Computed values

With HSE06 on r2SCAN geometries, we obtain for an H atom (neighbours In at 1.78 Å (which has 3 O); nearest O at 2.73 and 2.77 Å) at an O vacancy with one H 2.6 Å away (charge 0; as H on metal; the missing O was bonded to 4 In; the metals nearest to the vacant site are In at 2.1 Å, In at 2.2 Å, In at 2.6 Å, In at 2.7 Å and Ga at 3.6 Å) in reduced-density amorphous InGaZnO4 (ρ = 5.53 g cm⁻³) (remark: a learned potential made the glass; this form is never the stable one in HSE06) a net s spin on the atom (in its PAW sphere) of 0.017 electrons.